Simulation summary

Al2MgSiN4 [Pmn21]
functional: r2SCAN+rVV10
bulk modulus B: 201 GPa

PbCe2C2 [C2/c]
functional: r²SCAN
bulk modulus B: 50 GPa

Ca2CdAs2 [Cmc21]
functional: r2SCAN+rVV10
bulk modulus B: 48 GPa

Ni5Fe [C2/m]
functional: r²SCAN
bulk modulus B: 212 GPa

ScLaGe [I4/mmm]
functional: GGA-PBEsol
bulk modulus B: 60 GPa

InPt2Ac [Pnma]
functional: r²SCAN
bulk modulus B: 100 GPa

olivine-type cadmium orthogermanate [Pnma]
functional: r²SCAN
bulk modulus B: 116 GPa

Rh4TmGe2 [Pnma]
functional: r²SCAN
bulk modulus B: 191 GPa